crystal  space group  functional  mean distance from Al to its 2 nearest neighbours [Å]
La3Al2Ga2  Immm  DFT-r2SCAN  2.568